Calculated properties

- (0001) hexagonal lanthanum tribromide surface, 15.6 Å film: PBEsol VBM depth below vacuum 6.45 eV
- (100) TaCo3 surface (I4/mmm, #139), 3.6 Å film: HSE06 calculated band gap 0.00 eV
- (110) Sc3AuAl2 surface (P4/mmm, #123), 7.2 Å film: HSE06 E_vac − EF 3.98 eV
- Y8Ge3TeSe4 (R-3m), Br substituting for Se (site 1 of 2), 1 in 8: r²SCAN+SOC average DOS within approximately ±0.4 eV of the Fermi level 0.280 states/eV per atom
- niobium hemicarbide (Nb2C) (P-3m1, #164), sodium substituting for niobium (NaNb), 1 in 18: HSE06 substitutional energy 4.49 eV
- Li4TeO5 (P-1, #2): HSE06 calculated widest gap in the density of states around EF 5.058 eV, calculated HOMO-LUMO gap 5.058 eV
- Sc6Sn2Ge (P31m), neutral Sn-on-Sc antisite (12-fold site), 27-atom cell, from the pure elements: r2SCAN defect formation energy 0.47 eV
- (001) NaAsS2 surface (C2/c, #15), 8.2 Å film: HSE12 (remark: doubtful: it includes the strain energy of another functional's geometry) surface energy σ 0.10 J m⁻²
- Hf4Ti2PdSb (Pm, #6): HSE06 volume 19.5 Å³ per atom
- Sb3AsTe3 (C2/m, #12), neutral tellurium antisite on the antimony site (TeSb) (site 3 of 3), 42-atom cell, from the pure elements: r²SCAN+D3(BJ)+SOC (remark: doubtful: it includes the strain energy of another functional's geometry) defect formation energy 1.02 eV
- SrFe2OSe2 (Pmmn, #59), sodium substituting for strontium (NaSr), 1 in 4: B3LYP (remark: not the ground state) net μ_spin per cell 33 Bohr magnetons, max. atomic spin moment ms 3.579 Bohr magnetons
- (11-20) V4GeSiN2 surface (P-6m2, #187), 4.4 Å film: r2SCAN average DOS within approximately ±0.2 eV of the Fermi level 0.681 states/eV per atom
- aluminium orthovanadate (AlVO4) (P2/c, #13), magnesium substituting for aluminum (Mg_Al), 1 in 4: HSE06 calculated widest gap in the density of states around EF 1.871 eV, calculated HOMO-LUMO gap 1.871 eV, net μ_spin per cell 1 Bohr magnetons, max. atomic spin moment ms 0.467 Bohr magnetons
- (100) CdHg4S2Se3 surface (Imm2, #44), 8.5 Å film: r2SCAN average distance from each atom to its closest neighbor 2.551 Å, slab thickness between the outermost nuclei 7.200 Å, min. internuclear distance 2.489 Å
- Ag2ZnGeS4 (Pmn21): PBEsol volume 20.8 Å³ per atom
- Ba2Au (I41/amd, #141), nickel substituting for gold (NiAu), 1 in 8: r2SCAN unit-cell parameter a 9.436 Å, unit-cell parameter c 13.39 Å, mean dopant–neighbour distance over the 6 closest atoms 3.111 Å, change in average atomic volume -1.743 %
- VNi2Ga (P4/mmm): PBEsol formation enthalpy -0.29 eV atom⁻¹
- In2AlSb3 (Cm, #8), magnesium substituting for indium (MgIn), 1 in 10: HSE06 calculated widest gap in the density of states around EF 0.883 eV, calculated HOMO-LUMO gap 0.000 eV
- Mg4YAg (Pmma), (001) surface, 22.9 Å film: r²SCAN+SOC E_vac − EF 3.36 eV
- TiSi2C3 (Cm, #8), aluminum substituting for silicon (AlSi) (site 1 of 4), 1 in 16: HSE06 calculated widest gap in the density of states around EF 1.334 eV, calculated HOMO-LUMO gap 0.784 eV, net μ_spin per cell 1 Bohr magnetons, max. atomic spin moment ms 0.283 Bohr magnetons
- SrBiO3 (R-3), (11-20) surface, 6.1 Å film: PBEsol VBM depth below vacuum 5.28 eV
- YAgIn5 (P4/mmm), Zn substituting for In (12-fold site), 1 in 20: SCAN+rVV10 (remark: doubtful: it includes the strain energy of another functional's geometry) substitutional energy 0.29 eV
- HfPt2S3Se3 (Cm, #8), two-dimensional crystal, 1 layer: r²SCAN+D3(BJ) calculated band gap 0.90 eV
- Cr4Ga (I4/m): PBEsol average DOS within approximately ±0.4 eV of the Fermi level 0.691 states/eV per atom
- YIrGa (Pnma), (001) surface, 7.7 Å film: r²SCAN+SOC surface energy σ 1.58 J m⁻²
- Y8RuCu2 (C2/m, #12): SG4 (remark: doubtful: it includes the strain energy of another functional's geometry) formation enthalpy -0.13 eV atom⁻¹
- Cu2NbVO6 (R3, #146): evGW@r²SCAN calculated band gap 1.33 eV
- MgZr2As2 (P4/mbm, #127): PET-OMAD-S (machine-learned potential) (remark: without LO-TO splitting) highest Γ-point phonon frequency 269 cm^-1
- LaTi2Ga4 (I4/mmm): PET-MAD-S 1.6 (machine-learned potential) (remark: without LO-TO splitting) highest Γ-point phonon frequency 261 cm^-1
- (001) CaPtSi surface (P213, #198), 6.3 Å film: r2SCAN average DOS within approximately ±0.2 eV of the Fermi level 0.527 states/eV per atom
- ScZr2Fe, slab model of the (001) surface, about 8 Å thick (on the ordered crystal's own axes), with Co for the outermost Fe: r2SCAN (remark: doubtful) E_vac − EF 3.80 eV
- SrTa2O6 (P-31m): HSE06 formation enthalpy -3.14 eV atom⁻¹